{"formula": "K₃Cu₃P₂", "sg": "No. 166", "case": "under 2 GPa", "xc": "DD-PBE0", "calculated band gap [eV]": 2.11}
{"formula": "Hf₂SnS₄Se₂", "sg": "No. 164", "case": "[0001]–[1-100] shear strain: +5.4%", "xc": "DD-r2SCANH", "calculated band gap [eV]": 1.48}
{"formula": "ScRhTe", "sg": "No. 216", "xc": "HSE", "calculated band gap [eV]": 1.01}
{"formula": "CoCN2", "sg": "R-3m", "xc": "HSE", "remark": "doubtful: a missing or small moment may come from starting with too little spin, or none", "calculated band gap [eV]": 0.00}
{"formula": "ordered In₀.₈Al₀.₂P₀.₈As₀.₂", "sg": "No. 119", "case": "under 1 GPa", "xc": "HISS", "calculated band gap [eV]": 2.09}
{"formula": "RbRhTe₂", "sg": "No. 164", "xc": "GW (G₀W₀@r2SCAN)", "calculated band gap [eV]": 1.32}
{"formula": "Si5C", "sg": "Imm2", "xc": "revTPSS", "calculated band gap [eV]": 0.00}
{"formula": "ordered Mg₂PdGa₀.₅Al₀.₅", "sg": "No. 187", "xc": "GGA-PBEsol", "calculated band gap [eV]": 0.00}